HSE06 run on Cu₃AsTe₄ (#121) finished: Heyd–Scuseria–Ernzerhof (HSE06) bulk modulus B = 53 GPa, G_HSE06 = 24 GPa, modulus of elasticity (HSE06) = 62 GPa
r2SCAN run on ZrVZn (#99) finished: net magnetic moment μ = 0.00 μB/atom
HSE06 run on Ag₁₀W₃O₁₄ (#3) finished: computed Eg^dir = 1.66 eV, computed Eg^SOC = 1.60 eV, density ρ = 7.21 g/cc, energy relative to competing phases = 53 meV/atom
r2SCAN run on Co₃Cu₅(01-18) surface (#166) finished: surface energy σ = 1.84 J/m2